Calculated properties

formula, case, theory, smallest Ru–F Wiberg bond index (WBI), maximum Ru–F Wiberg bond index, lowest Ru–OH Wiberg bond index, maximum ruthenium–hydroxide bond order (Wiberg), WBI(Ru–OH₂)
[RuF2(OH)3(H2O)]⁻ anion in water, "octahedral structure, 2S + 1 = 3", ωB97M-V/SMD//B3LYP-D4 with no outer waters, 0.37, 0.44, 0.66, 0.69, 0.24